Computed values

Within r²SCAN, Sc2AuZn16 (R3m) is found to have a colour CIELAB (L*) of 79, a colour CIELAB (a*) of 1, a colour CIELAB (b*) of -4 and a colour CIELAB (C*) of 4.

K2Pa2PuSe6 (C2/m) was studied in r²SCAN+rVV10, where its volume equals 32.4 Å³ per atom.

CsErS2 (P63/mmc) was studied in r²SCAN+rVV10, where its elastic constant (C11) equals 88.6 GPa, its elastic constant (C12) equals 29.5 GPa, its elastic constant (C13) equals 27.4 GPa, its elastic constant (C33) equals 99.1 GPa and its elastic constant (C44) equals 27.8 GPa.

Sc3FeRu4 (P4/mmm) was studied in r²SCAN, where its nearest neighbours (Fe–Ru) equals 2.62 Å and its nearest neighbours (Sc–Ru) equals 2.73 Å.

SrAg9Al2 (I41/amd) was studied in r²SCAN, where its resistivity times mean free path along worst axis equals 20.3 ×10⁻¹⁶ Ω m².

LaGeS3 (P21/c) was studied in r²SCAN shifted to the HSE06 gap, where its refractive index at long wavelengths equals 2.49, its electronic permittivity equals 6.21, its refractive index at 589 nm equals 2.64, its birefringence at long wavelengths equals 0.011, its birefringence at 589 nm equals 0.027 and its Abbe number equals 13.

Within r²SCAN, TaV (Cmcm) is found to have a mean interband ε2 from 800 to 2500 nm of 46.

Pu(BH4)3 (Fm-3c) was studied in r²SCAN, where its energy above hull equals 0.0 meV/atom, its cohesive energy equals 3.40 eV/atom, its density equals 2.66 g/cm³ and its formation energy with spin-orbit coupling equals -0.283 eV/atom.

Within r²SCAN, Mg3Zn2In (Cmmm) is found to have a field gradient Vzz (In) of -2.26 ×10²¹ V/m², a field gradient's asymmetry (In) of 0.38, a quadrupole coupling size (In) of 42.2 MHz and a highest NQR line (In) of 6.94 MHz.

Within r²SCAN, Ba2CuScO4 (P4/mmm) is found to have a quadrupole coupling size (Cu) of 54.4 MHz, a highest NQR line (Cu) of 27.2 MHz, a field gradient Vzz (Sc) of 6.03 ×10²¹ V/m², a field gradient's asymmetry (Sc) of 0.00, a quadrupole coupling size (Sc) of 32.1 MHz and a highest NQR line (Sc) of 6.87 MHz.

Within r²SCAN, TiFe3 (Fm-3m) is found to have a mean Bader basin volume (Ti) of 9.6 Å³ and a mean Bader basin volume (Fe) of 13.4 Å³.

Within r²SCAN+U, SrAg2CrF8 (P2/m) is found to have a volume of 14.1 Å³ per atom.

Within r²SCAN, Zr2Pt9Ge (P4/mmm) is found to have a field gradient Vzz (Zr) of 0.26 ×10²¹ V/m², a field gradient's asymmetry (Zr) of 0.00, a quadrupole coupling size (Zr) of 1.11 MHz, a highest NQR line (Zr) of 0.332 MHz, a field gradient Vzz (Ge) of -0.04 ×10²¹ V/m² and a field gradient's asymmetry (Ge) of 0.00.

Hf3Co2Cu (Cmmm) was studied in r²SCAN, where its electrons per atom (filled shells, Hf 5d) equals 3.2, its band centre from the Fermi level (filled shells, Hf 5d) equals -2.50 eV, its electrons per atom (filled shells, Co 3d) equals 7.7, its band centre from the Fermi level (filled shells, Co 3d) equals -2.52 eV, its electrons per atom (filled shells, Cu 3d) equals 9.6 and its band centre from the Fermi level (filled shells, Cu 3d) equals -3.59 eV.

Within r²SCAN, Mo3Fe8Ir (P3m1) is found to have a net moment of 1.69 μB per atom.

Within r²SCAN, Na3PbF7 (Cm) is found to have an electron mass (along b) of 0.88 m_e, an electron mass (normal to the ab plane) of 0.93 m_e and an electron mass (along a) of 0.98 m_e.